At the r2SCAN on r2SCAN+rVV10 geometries level, a surface Mo atom (bonded to H and 10 Mo; level with the adsorbate-free surface's top heavy atom) beside reacted Ta(NMe2)5 (split into C8H24N4Ta (on Mo) and C2H6N (on Mo)) on clean Mo(110) (coverage 0.89 per nm²) (remark: other products may be lower) shows a ground-state q_Bader(Mo) of -0.04 e and a Bader charge on Mo in the core-hole state, including the charge of the hole of -0.47 e.